DFT results

compound, symmetry, system, functional, remark, formation energy [eV]
6R-CaSi2, -, "neutral interstitial silicon (Si_i), 24-atom simulation cell, Ca-rich chemical potentials", r²SCAN, -, 3.21
Pt6Ge2Si, P31m, "neutral Si-on-Pt antisite (11-fold site), 27-atom cell, from the pure elements", SevenNet-l3i5 (machine-learned potential), -, 0.16
monoclinic PdTaNbS6, Cm, "neutral interstitial niobium (Nb_i), pure-element reservoirs, 27-atom supercell", PET-OMAD-S (machine-learned potential), doubtful: it includes the strain energy of another functional's geometry, -1.03
tetragonal Si, I4_1/amd, "neutral oxygen interstitial (O_i), biaxially strained by +1% in the (001) plane, supercell of 32 atoms, pure-element chemical potentials", r²SCAN, doubtful: it includes the strain energy of another functional's geometry, -2.84
hexagonal ordered Ta0.25Nb0.75N, P-6m2, "neutral hydrogen interstitial (H_i), pure-element reservoirs, 24-atom supercell", PET-OMat-S (machine-learned potential), -, 1.25
cubic SnP, -, "neutral vacancy on the tin sublattice (V_Sn), 32-atom simulation cell, P-rich chemical potentials", GGA-PBE, doubtful, 1.37
orthorhombic PdZnAl6, Pmmm, "neutral palladium antisite on the aluminum site (Pd_Al) (site 3 of 3), pure-element reservoirs, 32-atom supercell", GGA-PBEsol, -, -1.17
rhombohedral TaNbCN, R3m, "neutral vacancy on the nitrogen sublattice (V_N), pure-element reservoirs, 28-atom supercell", SevenNet-0 (machine-learned potential), -, 1.33
orthorhombic ordered Ge0.5Si0.5O2, Cmmm, "neutral vacancy on the silicon sublattice (V_Si), pure-element reservoirs, 24-atom supercell", GGA-PBEsol, doubtful: it includes the strain energy of another functional's geometry, 13.83
rhombohedral Bi2Te3, R-3m, "neutral bismuth antisite on the tellurium site (Bi_Te) (6-fold site), 35-atom simulation cell, Te-rich chemical potentials", r²SCAN+D4, doubtful: it includes the strain energy of another functional's geometry, 2.14
hexagonal MoN, P6_3/mmc, "neutral vacancy on the molybdenum sublattice (V_Mo) (site 2 of 2), 32-atom simulation cell, Mo-rich chemical potentials", r²SCAN, doubtful: it includes the strain energy of another functional's geometry, -0.26
monoclinic SeS2, C2, "neutral lithium interstitial (Li_i), 24-atom simulation cell, Se-rich chemical potentials", PET-OMat-S+D3(BJ) (machine-learned potential), -, -1.24
hexagonal ordered W0.75Mo0.25S2, P-6m2, "neutral hydrogen interstitial (H_i), pure-element reservoirs, 48-atom supercell", r²SCAN+D3(BJ)-ATM, -, 1.83
Ga2AlAs2Sb, Imm2, "neutral Sb vacancy, 30-atom cell, from the pure elements", PET-OMAD-S (machine-learned potential), -, 2.08
BaPtSb, P-6m2, "neutral Pt vacancy, 24-atom cell, from the pure elements", r²SCAN, -, 1.18
In3GaN4, P3m1, "neutral In vacancy (site 1 of 6), 48-atom cell, from the pure elements", GGA-PBE, doubtful: it includes the strain energy of another functional's geometry, 5.65
tetragonal WReO6, P4/mmm, "neutral vacancy on the rhenium sublattice (V_Re), pure-element reservoirs, 32-atom supercell", GGA-PBE, -, 12.49
orthorhombic ZrTiNbN3, Imm2, "neutral vacancy on the titanium sublattice (V_Ti), pure-element reservoirs, 30-atom supercell", GGA-PBEsol, -, 2.86
trigonal SrMg2As2, P-3m1, "neutral vacancy on the arsenic sublattice (V_As), -3% biaxial strain in the (0001) plane of the ordered structure, 30-atom supercell, referenced to the pure elements", PET-OMat-S+D3(BJ) (machine-learned potential), -, 3.23
cubic BaSrZrTiO6, F-43m, "neutral interstitial oxygen (O_i), pure-element reservoirs, 30-atom supercell", MACE-MPA-0+D3(BJ) (machine-learned potential), -, 3.02
trigonal MgZn2O3, P31m, "neutral vacancy on the oxygen sublattice (V_O) (next to 4 Zn), pure-element reservoirs, 36-atom supercell", MACE-MPA-0 (machine-learned potential), -, 4.38
tetragonal AgAl3, P4/mmm, "neutral vacancy on the aluminum sublattice (V_Al) (next to 12 Al), Ag-rich chemical potentials, 32 atoms per supercell, biaxial ε∥ = -1% in (001)", GGA-PBE, -, 0.84
orthorhombic ordered Sc0.625Al0.375N, Cmm2, "neutral scandium antisite on the aluminum site (Sc_Al) (site 1 of 2), pure-element reservoirs, 32-atom supercell", GGA-PBEsol, -, -1.45
Li5TiP3, P-1, "neutral Ti vacancy, 36-atom cell, from the pure elements", MS2, doubtful: it includes the strain energy of another functional's geometry, 5.93
tetragonal Y2PtZn, P4/mmm, "neutral oxygen interstitial (O_i), pure-element reservoirs, 32-atom supercell", MACE-MPA-0 (machine-learned potential), -, -4.31
rhombohedral GeSi2N4, R3m, "neutral silicon antisite on the germanium site (Si_Ge) (6-fold site), pure-element reservoirs, 28-atom supercell", RPBE, doubtful: it includes the strain energy of another functional's geometry, -2.70
Ta2WMoP4, Amm2, "neutral Ta vacancy (site 1 of 2), 24-atom cell, from the pure elements", r²SCAN, -, 3.49
trigonal ordered InSe0.5S0.5, P-3m1, "neutral vacancy on the sulfur sublattice (V_S), biaxially strained by -1.5% in the (0001) plane, supercell of 32 atoms, pure-element chemical potentials", DFT-LDA, doubtful: it includes the strain energy of another functional's geometry, 2.72
monoclinic GaAl2B3N6, Cm, "neutral vacancy on the boron sublattice (V_B) (site 2 of 3), pure-element reservoirs, 36-atom supercell", SevenNet-0 (machine-learned potential), doubtful: it includes the strain energy of another functional's geometry, 6.70
w-BN, -, "neutral vacancy on the nitrogen sublattice (V_N), 48-atom simulation cell, N-rich chemical potentials", GGA-PBEsol, doubtful: it includes the strain energy of another functional's geometry, 8.12
cubic Ti3Co20B6, Fm-3m, "neutral interstitial titanium (Ti_i), pure-element reservoirs, 29-atom supercell", MACE-MPA-0 (machine-learned potential), -, 0.86
orthorhombic RuB2, -, "neutral boron antisite on the ruthenium site (B_Ru), 24-atom simulation cell, Ru-rich chemical potentials", DFT-LDA, doubtful: it includes the strain energy of another functional's geometry, 4.85